Crystal & Space group & Functional & Result \\
\hline
FeCa$_4$O$_5$ & C2/m & r2SCAN+U & Ca-projected ⟨ω$_{ph}$⟩ 247 cm-1; Fe-projected ⟨ω$_{ph}$⟩ 161 cm-1; O-projected ⟨ω$_{ph}$⟩ 353 cm-1 \\
GaEr$_3$S$_6$ & Cmc2$_1$ & DFT-r2SCAN & Er-projected ⟨ω$_{ph}$⟩ 104 cm-1; Ga-projected ⟨ω$_{ph}$⟩ 185 cm-1; S-projected ⟨ω$_{ph}$⟩ 248 cm-1 \\
Ga4SnO8 & C2/m & DFT-r2SCAN & Ga-projected ⟨ω$_{ph}$⟩ 243 cm-1; Sn-projected ⟨ω$_{ph}$⟩ 219 cm-1; O-projected ⟨ω$_{ph}$⟩ 485 cm-1 \\
Ir$_2$TiMg & Fm$\bar{3}$m & DFT-r2SCAN & centroid of the phonon DOS 216 cm-1; Debye temperature from the mean phonon frequency 415 K; largest gap in the vibrational density of states (VDOS) 59 cm-1; vibrational zero-point energy 40.2 meV per atom; c$_v$ at 298 K 0.197 J/(g K) \\